Calculated properties

r²SCAN gives rhombohedral BaRa2Al3Si3H3 in R3 a cell parameter a of 7.528 Å, a cell parameter along the c axis of 16.21 Å, a ρ_calc of 4.744 g/cm^3 and a ⟨d_NN⟩ of 2.152 Å.
r²SCAN gives orthorhombic TaNiGe in Pnma a cell parameter a of 6.268 Å, a unit-cell parameter b of 3.744 Å, a cell parameter along the c axis of 7.156 Å, a ρ_calc of 12.35 g/cm^3, a ⟨d_NN⟩ of 2.443 Å and a shortest interatomic distance involving Ni of 2.324 Å.
r²SCAN gives rhombohedral K2NaYCl6 in R-3 ((0001) in-plane biaxial strain of +1.5%) a volume per atom of 29.2 Å³/atom.
optB88-vdW gives TiW2Al5 in P4/mmm (+1% uniaxial strain along [110]) a density of electronic states g(E) within roughly 0.2 eV on either side of the Fermi level of 0.649 states/eV per atom.
PBEsol+DMFT predicts that monoclinic Sc2TiC2 in C2/m (same cell size and shape as Sc2MnC2) has a highest long-lived on-site d-electron moment in the paramagnetic (PM) phase of 0.124 Bohr magnetons, a largest instantaneous d-shell magnetic moment of 1.547 Bohr magnetons and a ratio of the quasiparticle effective mass to the band mass of 1.062.
PBEsol gives MgS in P63mc (started as P63mc) a formation energy of -1.42 eV atom⁻¹. Measurements on MgS (rock salt, Fm-3m) find a formation enthalpy of -346 kJ/mol, or -1.79 eV/atom.
HSE06 gives trigonal Rb2CuNiCl6 in P-3m1 ((0001) in-plane biaxial strain of +1%) a highest spin magnetic moment among all atomic sites of 1.648 Bohr magnetons.
LDA (VWN) predicts that hexagonal FeGa6Ge2 in P-62m has a density of electronic states g(E) within roughly 0.2 eV on either side of the Fermi level of 0.382 states/eV per atom.
PBEsol+DMFT gives monoclinic LiZnFeO3 in C2 a highest long-lived on-site d-electron moment in the paramagnetic (PM) phase of 4.711 Bohr magnetons and a largest instantaneous d-shell magnetic moment of 4.737 Bohr magnetons.
N12 predicts that orthorhombic LaYNi2Ge4 in Amm2 ((001) in-plane biaxial strain of -0.75%) has a density of electronic states g(E) within roughly 0.2 eV on either side of the Fermi level of 0.465 states/eV per atom.
MACE-MPA-0 (machine-learned potential) predicts that trigonal VPt2SSe5 in P3m1 (remark: doubtful: it includes the strain energy of another functional's geometry) has a formation energy of -0.44 eV atom⁻¹.
r²SCAN+rVV10 predicts that Ti3W3CN5 in P3m1 (remark: doubtful: it includes the strain energy of another functional's geometry) has a formation energy of -0.93 eV atom⁻¹.